First-principles data

Within r²SCAN molecular dynamics, one impact of a neutral 25 eV Kr atom on bare W(110) (incident along the normal, aimed at a point 0.1 Å from the highest W atom, on a line that passes 0.10 Å from W at the top and 1.48 Å from W 2.1 Å below the top, slab at 0 K) (remark: one trajectory, not a mean) is found to have a final translational energy E_f of scattered Kr of 6.21 eV, a ratio of outgoing to incoming kinetic energy for scattered krypton of 24.9 %, a θ_out of reflected Kr w.r.t. the surface normal of 9 deg and an angle between the incoming and outgoing velocity vectors of the reflected krypton of 171 deg.